Computed values

Task: estimate the r²SCAN result for an Ag-for-Dy substitution in bixbyite Dy<sub>2</sub>O<sub>3</sub> (site 8a, first coordination shell 6 × O, average site–O distance 2.28 Å) (remark: the spin is unsure).
Answer: number of unpaired non-4f electrons (q = +2) 0.0, number of unpaired non-4f electrons (q = +1) 1, number of unpaired non-4f electrons (q = -1) 1 and number of unpaired non-4f electrons (q = -2) 0.0